Simulation summary

Within PBE+U, Li2MnO2 [P-3m1] (+1.5% uniaxial strain along [0001]) is found to have a highest spin moment of any atom of 4.539 μB.